Q: What does a mean-field microkinetic model on RPBE//rev-vdW-DF2 (worse than guessing on published processes) give for molybdenum thermal ALD on Mo(110), precursor Mo(CH2CHCH2)4, second reactant O2, third reactant CH3OH (doses: 10 Pa for 2 s then 100 Pa for 10 s then 100 Pa for 10 s, with 5 s purges) (remark: this model missed its lab check; the precursor already loosens a ligand as it lands; the model has no sink for the precursor's carbon, so any that stays limits growth; saturation is unsure, as dense layers rebuild the surface; no growth of Mo, with solid Mo4O11 favoured; that may be false, as this functional puts deposition too far uphill)?
A: The net growth per cycle (GPC) of Mo at 100 °C is 0.00 atoms/nm² and the net growth per cycle (GPC) of Mo at 200 °C is 0.00 atoms/nm².